Calculated properties

Crystal, Space group, Case, Functional, Remark, Result, experimental value
AlBAs2, Cm, -, PBEsol, -, formation energy from the elements 0.13 eV atom⁻¹, -
HfZrO₄, I4₁/a, -, RPBE, -, average volume per atom 11.8 A^3/atom, -
Zn₂SSe, P3m1, -, PBEsol, -, static dielectric constant ε_0 9.5, -
SnZn₂PSb, P4mm, -, PBEsol, -, density of electronic states g(E) within roughly 0.2 eV on either side of the Fermi level 0.338 states/eV per atom, -
cinnabar-type HgSe, -, same cell size and shape as HgS, PBE+D4, -, hole eff. mass (directional harmonic avg.) 0.583 mₑ, "unstrained HgSe (zinc blende, F-43m): hole mass 0.78 m_e (single value)"
SbBN₂, P3̄m1, -, r2SCAN+rVV10, -, hole eff. mass (directional harmonic avg.) 0.588 mₑ, -
Ba₃Sr₂Mn₅O₁₄, P3̄m1, -, PBE+U, -, largest single-site spin moment (m_max) 3.580 Bohr magnetons, -
Sn₃GeTe₄, R3m, -, PBEsol, -, a-axis lattice constant 8.783 Å; cell parameter along the c axis 10.89 Å; D_calc 6.429 g/cc; mean nearest-neighbor separation 2.958 Å; d_min(Ge–first shell) 2.859 Å; longest Ge bond length in the first coordination shell 2.859 Å, -
Pd, Fm-3m, at 7.5 GPa, WC, -, density of electronic states g(E) within roughly 0.2 eV on either side of the Fermi level 2.046 states/eV per atom; average Fermi velocity 3.099 10⁵ m/s, -
Si₆C₅Ge, P31m, -, PBE, -, formation energy from the elements 0.00 eV atom⁻¹, -
inverse perovskite Sc₃InC, -, -, SCAN, doubtful, density of electronic states g(E) within roughly 0.2 eV on either side of the Fermi level 0.104 states/eV per atom, -
rock-salt CdTe, Fm-3m, +0.5% biaxial strain in the (001) plane, LDA, -, average Fermi velocity 5.608 10⁵ m/s, -